First-principles data

## N2 adsorbed on Si(110), with one H on each top Si atom, coverage 0.80 per nm², intact
ωB97M-V//r2SCAN+rVV10 results
remark: not checked against measurements
adsorption energy E_ads (negative = exothermic): -0.09 eV

## PhSH adsorbed on amorphous SiO2 with 2.1 OSiMe3 and 2.1 OH per nm², coverage 0.69 per nm², intact
RPBE-D3//r2SCAN+rVV10 results
remark: not checked against measurements; one small patch, and a learned potential made the glass
adsorption energy E_ads (negative = exothermic): -0.56 eV

## EtOH adsorbed on hydroxylated bixbyite Y2O3(111), with 3.1 bridging OH per nm², non-dissociative adsorption, θ = 0.52 nm⁻²
rev-vdW-DF2//r2SCAN+rVV10 results
remark: not checked against measurements; at best metastable, as a reacted form is lower in r2SCAN+rVV10; a bond of the surface opens
adsorption energy E_ads (negative = exothermic): -1.11 eV

## NF3 on substrate-free graphene, non-dissociative adsorption, θ = 0.77 nm⁻²
rev-vdW-DF2//r2SCAN+rVV10 results
remark: not checked against measurements
adsorption energy E_ads (negative = exothermic): -0.16 eV

## Ru(EtCp)(dmpd) adsorbed on Ru(10-11), dmpd: 2,4-dimethylpentadienyl
rev-vdW-DF2 results
remark: this method missed its lab check
E_ads (negative if bound): -1.80 eV
energy of formation from Ru(s), CH4(g) and H2(g): 12.33 eV

## Al(C2H5)2(dmap) adsorbed on Al/Ni-terminated NiAl(110), dmap: 1-dimethylamino-2-propoxide
RPBE//rev-vdW-DF2 results
remark: the same calculation in rev-vdW-DF2 missed its lab check
E_ads (negative if bound): 0.26 eV
ΔE_form, energy zero set by solid Al and CH4, H2O, NH3 and H2 gases: 8.03 eV

## NH3 on hydroxylated hexagonal La2O3(0001) at 10.0 OH nm⁻², non-dissociative adsorption, θ = 0.83 nm⁻²
rev-vdW-DF2//r2SCAN+rVV10 results
remark: not checked against measurements; one of several forms of this termination; the surface is metastable, as it has a lower form; a bond of the surface opens
adsorption energy E_ads (negative = exothermic): -0.59 eV

## CH3OH adsorbed on Si-terminated IrSi(011) (axes b < a < c)
RPBE//rev-vdW-DF2 results
remark: the same calculation in rev-vdW-DF2 missed its lab check
E_ads (negative if bound): -0.39 eV
formation energy E_f with respect to gaseous CH4, H2O and H2: 0.90 eV